Computed values

## Nb5Mo(010) (Cmmm), 13.7 Å slab
MACE-MPA-0 (machine-learned potential) results
γ_surf: 2.15 J m-2

## Au4ZnGe(010) (Fddd), 11.3 Å slab
LDA results
remark: doubtful: it includes the strain energy of another functional's geometry
γ_surf: 1.41 J m-2

## RhIr2Te6(110) (C2/m), 7.9 Å slab
r²SCAN+D3(BJ) results
γ_surf: 1.29 J m-2

## MgRu2Al3(101) (P4/mmm), 11.7 Å slab
r2SCAN results
γ_surf: 2.30 J m-2